When NaHgSe (C2/m) (uniaxial strain ∥ [001]: +1%) is calculated with DFT-PBEsol, the directionally averaged hole effective mass (harmonic mean) is 0.480 m0, the strain energy is 0.062 meV/atom and the stress along the uniaxial loading direction (positive for tension) is 0.129 GPa.